Q: What does r²SCAN+rVV10 give for the reaction O-H* + WF6 → O-WF5* + HF (first ligand exchange) on α-quartz SiO<sub>2</sub>(10-10) (7.6 vicinal silanols nm⁻²) (slab model with a 1.31 nm² lateral cell)?
A: The TS distance between the H and F atoms that become bonded is 1.24 Å, the TS distance between the W and O atoms that become bonded is 1.95 Å, the TS bond length of the O–H bond that is cleaved is 1.11 Å, the TS bond length of the W–F bond that is cleaved is 2.06 Å and the lower bound on the TS imaginary frequency is 180 cm^-1.